Simulation summary

an α-In2Se3-type monolayer of Ga2Se3 in its polar form (the polar form is taken with its fourfold metal below and sixfold above, in an applied vertical field D/ε0, positive upward, atoms held fixed, steps are vacuum above minus below, without the applied field's own drop) was studied in DFT-LDA (remark: not checked against measurements), where its potential step under an external out-of-plane electric field of 2 V/nm equals 427.2 mV.
Within scalar-relativistic MP2, an isolated pair of neutral Co and Au atoms (lowest electronic state found, spin-unrestricted) (remark: unlike r2SCAN's) is found to have a twice the total spin projection (2S_z) at 1 Å of 0.00, a twice the total spin projection (2S_z) at 1.1 Å of 4, a twice the total spin projection (2S_z) at 1.2 Å of 0.00 and a twice the total spin projection (2S_z) at 1.4 Å of 4.